First-principles data

crystal & space group & functional & oxygen 2p occupation number per atom & barycentre of the filled part of the O 2p band referenced to the valence band edge E$_v$ [eV] \\
\hline
Rb$_3$AmO$_4$ & P2/c & DFT (r2SCAN) & 4.9 & -2.15 \\